Simulation summary

Q: What does HSE06 give for Si on Hf's site next to interstitial O in monoclinic HfO2 (space group P21/c) (charge -1, spin 1/2, about C1 symmetry, nucleus: O with 1 Si at 1.63 Å and 1 Hf at 2.23 Å, part of the defect, 1.98 Å from the atom with the most spin) (remark: this charge is never the stable one)?
A: The principal ¹⁷O hyperfine value (smallest in size) is -12.5 MHz, the principal ¹⁷O hyperfine value (middle in size) is -14.4 MHz, the principal ¹⁷O hyperfine value (largest in size) is -250 MHz and the core-polarization part of the isotropic ¹⁷O hyperfine coupling is 66.8 MHz.

Q: What does HSE06 give for a complex of B on the Si site and a vacant O site in alpha-quartz silica (charge 0, spin 1/2, about C1 symmetry, nucleus: O with 2 Si at 1.61 to 1.62 Å, 1.62 Å from the atom with the most spin, the higher in isotropic coupling's size of 2 such)?
A: The principal ¹⁷O hyperfine value (smallest in size) is -83.0 MHz, the principal ¹⁷O hyperfine value (middle in size) is -84.0 MHz, the principal ¹⁷O hyperfine value (largest in size) is -108 MHz and the core-polarization part of the isotropic ¹⁷O hyperfine coupling is 4.57 MHz.